Computed values

Interstitial H in Mg3Nb2O8 in Cmce (in the growth that favours it most) was studied in r²SCAN with HSE06 band edges, where its formation energy with Fermi level in mid gap equals 0.07 eV.
A N_O center in orthorhombic Ca2HfO4 in Pbam, no. 55 (4g site at (0.23, 0.04, 0), under growth conditions most favorable to the defect) was studied in r²SCAN with HSE06 band edges, where its formation energy with Fermi level in mid gap equals 1.29 eV.
Within r²SCAN with HSE06 band edges, a Li_Mg center in rhombohedral Sr3MgPtO6 in R-3c, no. 167 (defect formation energy minimized over growth conditions) (remark: further charges may be stable) is found to have a formation energy with Fermi level in mid gap of -1.00 eV.
A Sn_As center in orthorhombic Sr3As4 in Fdd2, no. 43 (16b (0.09 0.5 0.0), allowed μ_i giving the lowest defect E_form) was studied in r²SCAN+rVV10 with HSE06 band edges, where its formation energy with Fermi level in mid gap equals 1.31 eV.
A S_Te center in monoclinic YCuTeS in P2_1/c, no. 14 (defect formation energy minimized over growth conditions) was studied in r²SCAN with HSE06 band edges, where its formation energy with Fermi level in mid gap equals 0.44 eV.
Within r²SCAN with HSE06 band edges, interstitial H in TlTaS3 in Pnma (in the growth that favours it most) is found to have a formation energy with Fermi level in mid gap of 0.44 eV.
Within r²SCAN+rVV10 with HSE06 band edges, a S_Sn center in Janus SnSeS in P3m1, no. 156 (defect formation energy minimized over growth conditions) (remark: further charges may be stable) is found to have a formation energy with Fermi level in mid gap of 1.52 eV.
An O_F center in monoclinic C8H4F3N in P2_1/c, no. 14 (Wyckoff position 4e at (0.44, 0.51, 0.36), chemical potentials fixed by the host's decomposition products) was studied in r²SCAN+rVV10 with HSE06 band edges, where its formation energy with Fermi level in mid gap equals 1.59 eV.
Within r²SCAN+rVV10 with HSE06 band edges, a Nb_Hf center in 1T-hafnium diselenide (defect formation energy minimized over growth conditions) is found to have a formation energy with Fermi level in mid gap of 0.69 eV.
A Sb_Si center in C40 chromium disilicide in P6_222, no. 180 (defect formation energy minimized over growth conditions) was studied in r²SCAN with HSE06 band edges (remark: further charges may be stable), where its formation energy with Fermi level in mid gap equals 3.25 eV.
Within r²SCAN with HSE06 band edges, Mo vacancy in SrMoN3 in P1 (site 1a at 0.48 0.51 0.98, in equilibrium with the phases into which the crystal would decompose) (remark: further charges may be stable) is found to have a formation energy with Fermi level in mid gap of 2.12 eV.
A F_O center in triclinic Ga3AlO6 in P-1, no. 2 (Wyckoff position 2i (0.23, 0.33, 0.39), at the chemical potential limit that most favours the defect) was studied in r²SCAN with HSE06 band edges (remark: further charges may be stable), where its formation energy with Fermi level in mid gap equals -0.34 eV.
A Li_Sr center in orthorhombic strontium indium sulfide in Fddd, no. 70 (8b (0.12 0.12 0.62), allowed μ_i giving the lowest defect E_form) was studied in r²SCAN+rVV10 with HSE06 band edges (remark: further charges may be stable), where its formation energy with Fermi level in mid gap equals 1.05 eV.
A Se_i center in orthorhombic WMoSe4 in Cmm2, no. 35 (defect formation energy minimized over growth conditions) was studied in r²SCAN+rVV10 with HSE06 band edges (remark: further charges may be stable), where its formation energy with Fermi level in mid gap equals 3.23 eV.
Within r²SCAN with HSE06 band edges, a V_Ta center in M-yttrium tantalate in C2/c, no. 15 (defect formation energy minimized over growth conditions) (remark: further charges may be stable) is found to have a formation energy with Fermi level in mid gap of 3.56 eV.
A F_O center in orthorhombic gallium(III) oxide in Pbcn, no. 60 (Wyckoff 4c, x = 0, y = 0.95, z = 0.25, in the chemical potential limit that most favors the defect) was studied in r²SCAN with HSE06 band edges, where its formation energy with Fermi level in mid gap equals -0.85 eV.